Simulation summary

Rb$_{3}$CsN$_{6}$I$_{2}$ (space group P4); PBEsol; electron effective mass: 0.65 m0
tetragonal NbSrO$_{3}$; HISS; electronic density of states near the Fermi level (within about 0.2 eV): 0.230 states/eV per atom